With HSE06, we obtain for Cs2CdTe2 [Ibam] a volume per atom of 46.6 A^3/atom.
With r2SCAN, we obtain for Ca3MgO4 [Cmmm] an incompressibility of 125 GPa.
Calculations on the point defect Pb_Sc in SrSc2O4 [Cmcm] (1 in 12) with r2SCAN yield a net spin magnetisation per cell of 1 μB and a maximum local spin moment of 0.188 μB.
With DD-RSH-CAM, we obtain for KScSeTe [R3m] a theoretical largest Eg near the Fermi energy of 1.952 eV and a theoretical energy of the lowest unoccupied state relative to the highest occupied state of 1.952 eV.
Calculations on the (110) surface plane of MgLa2Zn [Fm-3m] (10.7 Å film) with r2SCAN+D3(BJ)-ATM yield a work function of 2.95 eV.
Calculations on Ca2AgIn [Pmma] with PBEsol yield a theoretical band gap of 0.00 eV.
With r2SCAN+SOC, we obtain for the (10-10) surface of Mg6PtAg2 [P-3m1] (16.2 Å film) (remark: doubtful: the cells may differ in a second way, such as a distortion that only some of them made, so their differences needn't come from the stated change) a work function of 3.67 eV.
With HSE06, we obtain for SrCaPdNiAs4 [P1] a D(E) averaged from about 0.4 eV below to about 0.4 eV above EF of 0.291 states/eV per atom.
With PBEsol, we obtain for the (110) surface plane of AuAg6Zn2 [C2/m] (11.4 Å film) a surface energy of 1.19 J m-2.
Calculations on Mg4YCu2 [R-3m] with LDA (remark: doubtful: it includes the strain energy of another functional's geometry) yield a formation energy per atom of -0.07 eV atom⁻¹.
Calculations on the point defect H_i^0 in Ag2PO4 [I4/mmm] (28-atom cell) with mBEEF yield a D(E) averaged from about 0.4 eV below to about 0.4 eV above EF of 0.336 states/eV per atom.
Calculations on the (001) surface of ZrP2O7 [Pnnm] (5.4 Å film) with HSE03 yield an ionisation energy of 9.62 eV.
With vdW-DF2, we obtain for the point defect Bi_i^0 in Rb2KAu3Bi2 [R-3m] (32-atom cell, from the pure elements) (remark: doubtful: it includes the strain energy of another functional's geometry) a defect formation enthalpy ΔHf of 2.20 eV.
Calculations on the point defect Ta_Nb in NbW2Mo [Fm-3m] (6.25% Ta) with WC yield a D(E) averaged from about 0.4 eV below to about 0.4 eV above EF of 0.541 states/eV per atom.
Calculations on the point defect Vac_In^0 (site 4 of 4) in In4GaAl3P8 [Pm] (32-atom cell, from the pure elements) with HSE06 (remark: doubtful: it includes the strain energy of another functional's geometry) yield a defect formation enthalpy ΔHf of 5.01 eV.
With r2SCAN, we obtain for TaNbNi [Fmmm] a volume per atom of 15.5 A^3/atom.